A (110)-oriented film of AlCuNiTi (approximately 8 Å thick) was studied in HSE06, where its density of states within about 0.2 eV of the Fermi energy equals 0.362 states/eV per atom.
RuLa₂Si (space group R3m, No. 160) was studied in HSE06, where its density of states within about 0.2 eV of the Fermi energy equals 0.679 states/eV per atom and its mean carrier speed at the Fermi energy equals 2.898 10⁵ m/s.
Within PBEsol, the (11-20) surface of Pd2CuIn (space group P3m1) (4.4 Å film) is found to have a density of states within about 0.2 eV of the Fermi energy of 0.909 states/eV per atom.
A (110)-oriented film of SnPd₂Ti (approximately 9 Å thick) was studied in rev-vdW-DF2, where its density of states within about 0.2 eV of the Fermi energy equals 0.923 states/eV per atom.
Within HSE06, the (100) surface of BaMg2AgGa (space group I4mm) (4.7 Å film) (remark: doubtful) is found to have a density of states within about 0.2 eV of the Fermi energy of 0.555 states/eV per atom.
Within r2SCAN, a (101̄0)-oriented ZnNi₂PdSc₄ surface (space group R3̄m, No. 166) (5.2-Å-thick slab) is found to have a density of states within about 0.2 eV of the Fermi energy of 0.850 states/eV per atom.
Pt3Cu4 (space group C2/m) was studied in SCAN+rVV10, where its density of states within about 0.2 eV of the Fermi energy equals 0.549 states/eV per atom.
Within r2SCAN, the (100) surface of TaNb2Si2 (space group P4/mbm) (6.7 Å film) is found to have a density of states within about 0.2 eV of the Fermi energy of 0.907 states/eV per atom.
Within vdW-DF-cx, a (101̄0)-oriented FeTaB surface (space group P6̄2m, No. 189) (20.5-Å-thick slab) is found to have a density of states within about 0.2 eV of the Fermi energy of 0.612 states/eV per atom.
The (10-11) surface of Nb3N2 (space group R-3c) (6.5 Å film) was studied in HISS, where its density of states within about 0.2 eV of the Fermi energy equals 0.399 states/eV per atom.
The (100) surface of TiCo (space group Pnma) (10.4 Å film) was studied in HSE06, where its density of states within about 0.2 eV of the Fermi energy equals 0.468 states/eV per atom.
Within PBEsol, a (110)-oriented Fe₃Ta₂Zr surface (space group P4/mmm, No. 123) (8.6-Å-thick slab) is found to have a density of states within about 0.2 eV of the Fermi energy of 0.759 states/eV per atom, a spin polarisation of the electronic states near the Fermi level of 18.35 % and a maximum local spin moment of 0.511 μ_B.
RuNb₂Ta₂ (space group I4/mmm, No. 139) was studied in r2SCAN, where its density of states within about 0.2 eV of the Fermi energy equals 0.572 states/eV per atom.
Within mTASK, a (101)-oriented Zn₂Ag₄Ca surface (space group I4/mmm, No. 139) (12.5-Å-thick slab) is found to have a density of states within about 0.2 eV of the Fermi energy of 0.256 states/eV per atom.
Within LDA, Ti2Ir (space group I4/mmm) is found to have a density of states within about 0.2 eV of the Fermi energy of 0.426 states/eV per atom and a mean carrier speed at the Fermi energy of 4.525 10⁵ m/s.
Within PBEsol, the (001) surface of BaPt4In6 (space group I-42m) (10.0 Å film) (remark: doubtful) is found to have a density of states within about 0.2 eV of the Fermi energy of 0.670 states/eV per atom.